Task: estimate the PBEsol result for N2 Na2 Ta1 (P$\bar{3}$m1).
Answer: volume 15 Å^3/atom

Task: estimate the r2SCAN result for EuTa2WS6 (Amm2).
Answer: volume 21 Å^3/atom

Q: What does r2SCAN give for Bi8 F6 Ti1 (P1)?
A: The volume is 26 Å^3/atom.

Q: What does HSEsol give for BeAl3As3Se (Pmn21)?
A: The volume is 21 Å^3/atom.

Q: What does r2SCAN give for Hf1 Se1 Te1 (P3m1)?
A: The volume is 30 Å^3/atom.

Q: What does HSE06 give for Ge2 Si1 (Cmc2$_1$)?
A: The volume is 22 Å^3/atom.

Q: What does HSE06 give for Bi1 O3 Tm1 (R3c)?
A: The volume is 16 Å^3/atom.

Task: estimate the r2SCAN result for Hf4 Ir4 Li6 Mg1 Sn5 (I$\bar{4}$).
Answer: volume 17 Å^3/atom